Computed values

Formula, Case, Method, Mo-N bond length (avg.) [Å], min. intermol. C-H dist. [Å], Shortest intermolecular d(C···C) [Å], Shortest intermolecular d(H···H) [Å]
solid Mo(C12H10N3)2(NtBu)2 (C12H10N3 has SMILES c1ccc(N=N[N-]c2ccccc2)cc1), "molecular solid, space group: P21/c, formula units per primitive cell: 4", rev-vdW-DF2, 2.075, 2.58, 3.34, 2.21